{"formula": "AgKRbSb", "sg": "P21/m, monoclinic", "xc": "r2SCAN+rVV10", "electron density of states mass [m_e]": 0.49, "effective density of conduction states at 300 K [per cm³]": 8.6e+18, "distance to the next conduction band [eV]": 0.35, "hole mass [m_e]": 3.0, "hole density of states mass [m_e]": 4.1, "effective density of valence states at 300 K [per cm³]": 2.1e+20}
{"formula": "UCs6O6", "sg": "R-3, rhombohedral", "xc": "r2SCAN+rVV10", "electron density of states mass [m_e]": 17, "effective density of conduction states at 300 K [per cm³]": 1.7e+21, "distance to the next conduction band [eV]": 0.13, "hole mass [m_e]": 2.6, "hole density of states mass [m_e]": 7.7, "effective density of valence states at 300 K [per cm³]": 5.3e+20}
{"formula": "Ba2S3", "sg": "I41md", "xc": "r2SCAN+rVV10", "electron density of states mass [m_e]": 4.3, "effective density of conduction states at 300 K [per cm³]": 2.2e+20, "distance to the next conduction band [eV]": 0.00, "hole mass [m_e]": 1.3, "hole density of states mass [m_e]": 4.3, "effective density of valence states at 300 K [per cm³]": 2.3e+20}
{"formula": "CdCsAsO4", "sg": "P21/m, monoclinic", "xc": "r2SCAN", "electron density of states mass [m_e]": 0.43, "effective density of conduction states at 300 K [per cm³]": 7.1e+18, "distance to the next conduction band [eV]": 2.57, "hole mass [m_e]": 11, "hole density of states mass [m_e]": 13, "effective density of valence states at 300 K [per cm³]": 1.1e+21}
{"formula": "stannic iodide (SnI4)", "sg": "P-43m, cubic", "xc": "r2SCAN+rVV10", "electron density of states mass [m_e]": 0.41, "effective density of conduction states at 300 K [per cm³]": 6.6e+18, "distance to the next conduction band [eV]": 2.76, "hole mass [m_e]": 1.6, "hole density of states mass [m_e]": 7.5, "effective density of valence states at 300 K [per cm³]": 5.1e+20}
{"formula": "VAlSbO6", "sg": "P42nm, tetragonal", "xc": "r2SCAN+U", "electron density of states mass [m_e]": 6.4, "effective density of conduction states at 300 K [per cm³]": 4.1e+20, "distance to the next conduction band of its spin [eV]": 0.28, "hole mass [m_e]": 12, "hole density of states mass [m_e]": 20, "effective density of valence states at 300 K [per cm³]": 2.2e+21}
{"formula": "BaTeO3", "sg": "P21/c", "xc": "r2SCAN", "electron density of states mass [m_e]": 2.7, "effective density of conduction states at 300 K [per cm³]": 1.1e+20, "distance to the next conduction band [eV]": 0.11, "hole mass [m_e]": 7.3, "hole density of states mass [m_e]": 19, "effective density of valence states at 300 K [per cm³]": 2.1e+21}
{"formula": "K2SiO2S", "sg": "P-1, triclinic", "xc": "r2SCAN", "electron density of states mass [m_e]": 0.43, "effective density of conduction states at 300 K [per cm³]": 7.2e+18, "distance to the next conduction band [eV]": 1.47, "hole mass [m_e]": 5.4, "hole density of states mass [m_e]": 6.0, "effective density of valence states at 300 K [per cm³]": 3.7e+20}